HSE06 on r2SCAN geometries gives an O atom (bonded to 2 In, 1 Ga and 1 Zn; 2.74 Å from the defect) at an O vacancy (charge 0; the missing O was bonded to 1 In, 1 Ga and 1 Zn; nearest metals Ga at 1.5 Å, Zn at 1.8 Å, In at 1.8 Å, In at 3.4 Å and Zn at 3.4 Å) in non-crystalline InGaZnO4 formed by cooling at 3 kelvin per picosecond (remark: such values missed their lab check; a learned potential made the glass) a ¹⁷O quadrupole coupling C_Q (eQV_zz/h) of 4.91 MHz.